Calculated properties

formula & symmetry & case & theory & remark & result \\
\hline
bare Co(0001) & - & band of the Mo-O stretch of O bonded to two Co and Mo (one mode per cell) at the reacting site after the step MoO2Cl2 → MoOCl2* + O*, 0.8 nm² cell & r2SCAN+rVV10 & not checked against measurements; the product may have lower forms & infrared intensity (per cell, field normal to the surface) 0.1 km/mol \\
dimerized Ge(100)-(2×1), θ(H) = 1 ML, one H on every dimer atom & - & reaction Ge-H* + MgCp2 → Ge-Mg(C5H5)* + CpH (ligand exchange on a hydrogen-ended surface), 1.28 nm² cell & HSE06-D3(BJ)//r2SCAN+rVV10 & not checked against measurements & activation barrier (from the adsorbed state) 1.06 eV; transition-state energy (relative to the separated reactants) 0.45 eV; reverse barrier (from the adsorbed products) 0.78 eV; overall barrier (largest rise from any state to a later one, desorption included) 1.06 eV \\
amorphous In-Ga oxide (In:Ga = 3:1) & - & In atom (bonded to 6 O at 2.08 to 2.25 Å), defect-free, quenched sample 7 & r2SCAN & such values missed their lab check, which had only other elements; a learned potential made the glass & quadrupole coupling C_Q of ¹¹⁵In 142 MHz; field-gradient asymmetry η 0.35 \\
trigonal diniobium nitride & P-31m & Sn-for-N substitution, the lowest of the inequivalent sites, rich limits set by the pure elements or spontaneous vacancies, ignoring other compounds & r2SCAN & not checked against measurements & solution energy (Nb-rich, Sn from bulk Sn) 5.81 eV; solution energy (N-rich, Sn from bulk Sn) 8.96 eV \\